Si(110), with one F on each top Si atom, etch step Cl2(g) → Cl (on a further Si and its neighbour Si) + Cl (on the site's own Si), with the surface's Si-Si parted (the first reaction of Cl2 near the Si-Si chain bond of (*Si)(*SiF)2SiF), 1.25 nm² cell; r2SCAN+rVV10; change in the cell's outward dipole (at the transition state, from the surface before the step) -0.66 e Å; change in the cell's outward dipole (with the products adsorbed, from the surface before the step) 0.02 e Å
α-cristobalite SiO₂(101) surface with 4.9 single silanol groups/nm², reaction O-AlMe(OiPr)* + NH2 → O-AlMe(OCMe2)* + NH3 (hydrogen abstraction by a radical; following O-H* + AlMe2(OiPr) → O-AlMe(OiPr)* + CH4; the grafted Al is bonded to one O and one OH of the surface), 1.63 nm² cell; r2SCAN+rVV10 (remark: the saddle may be that of another motion); change in the cell's outward dipole (at the transition state, from the surface before the step) 0.47 e Å
amorphous Si₃N₄ surface with 4.3 F/nm² and 4.3 NH/nm², etch step (*N)3SiF + CF4(g) → (*N)2SiF2 + *N(CF3) (CF4 breaking the Si-N back bond), at the Si that starts bonded to F at 1.58, N at 1.73, N at 1.77 and N at 1.80 Å, whose 1.73 Å bond breaks, 1.16 nm² cell; r2SCAN+rVV10 (remark: its edge-sharing tetrahedra may be unusually reactive; one patch of a glass that a learned potential made; one site of one small amorphous model; the surface is metastable, as it has a lower form); change in the cell's outward dipole (with the products adsorbed, from the surface before the step) -0.24 e Å